optB88-vdW run on La3Pd3As4 (I-43d), substitutional Zn on the Pd site (Zn_Pd), dopant: Zn, 16.7% finished: density of states within about 0.4 eV of the Fermi level = 0.634 states/eV per atom